{"formula": "(001)-oriented fluorinated monoclinic HfO2 with 7.6 bridging F per nm²", "case": "recoil ejection of O from the surface, recoil of an O lying 0.21 Å below the topmost atom (2 O-Hf bonds to the surface) at 25° to the outward normal, random open azimuth, 1.06 nm² supercell at 0 K", "xc": "r2SCAN molecular dynamics", "remark": "not checked against measurements", "estimated outward kinetic energy of the ejected O atom after a recoil of 13.11 eV [eV]": 0.22, "estimated outward kinetic energy of the ejected O atom after a recoil of 13.9 eV [eV]": 0.90, "estimated outward kinetic energy of the ejected O atom after a recoil of 15.45 eV [eV]": 2.15}
{"formula": "O/W(110) at a coverage of 10.6 atoms/nm²", "case": "recoil ejection of O from the surface, outermost O atom with 3 O-W bonds to the surface, recoil along the outward surface normal, 0.85 nm² cell, 0 K", "xc": "r2SCAN molecular dynamics", "remark": "not checked against measurements", "estimated outward kinetic energy of the ejected O atom after a recoil of 7.486 eV [eV]": 0.24, "estimated outward kinetic energy of the ejected O atom after a recoil of 10.21 eV [eV]": 3.01}
{"formula": "rearranged form of bare monoclinic ZrO2(001)", "case": "recoil ejection of O from the surface, kick along the outward normal to the O atom, which has 2 O-Zr bonds to the surface and is outermost, 1.07 nm² cell at 0 K", "xc": "r2SCAN molecular dynamics", "remark": "not checked against measurements", "estimated outward kinetic energy of the ejected O atom after a recoil of 10.22 eV [eV]": 0.30, "estimated outward kinetic energy of the ejected O atom after a recoil of 13.41 eV [eV]": 3.68}
{"formula": "O/Al(110) at a coverage of 1.1 atoms/nm²", "case": "recoil ejection of O from the surface, outermost O atom with 3 O-Al bonds to the surface, recoil along the outward surface normal, 0.90 nm² cell, 0 K", "xc": "r2SCAN molecular dynamics", "remark": "not checked against measurements", "estimated outward kinetic energy of the ejected O atom after a recoil of 9.075 eV [eV]": 0.10, "estimated outward kinetic energy of the ejected O atom after a recoil of 10.22 eV [eV]": 1.75}